First-principles data

At the r²SCAN+rVV10 level, tetragonal CdIn$_2$SnP$_4$(100) surface (I$\bar{4}$) shows an E$_{surf}$ of 0.9 J m-2.